Computed values

At the PET-OMAD-S (machine-learned potential) level, LuNi4Sb4Y3 (No. 215) shows an isotropic aggregate VS of 2.662 km/s and a ΘD (elastic) of 322.4 K.